| Compound | Space group | System | Method | κ$_L$ [W/m-K] | Lattice thermal conductivity κ$_{pure}$ of isotopically pure material [W/m-K] | Lattice thermal conductivity at a grain size of 100 nm [W/m-K] | Lattice component of thermal diffusivity [mm²/s] | C$_V$ [MJ/(m³ K)] | Heat-capacity-weighted anharmonic phonon linewidth as a percentage of frequency |
|---|---|---|---|---|---|---|---|---|---|
| BeMgTe$_2$ | Pmn2$_1$ | at 600 K | r²SCAN+rVV10 | 5.8 | 6.0 | 3.6 | 4.0 | 1.46 | 1.9 |
| BaIn2As2 | P2/m | at 600 K | r²SCAN+rVV10 | 1.4 | 1.4 | 1.1 | 1.0 | 1.39 | 2.7 |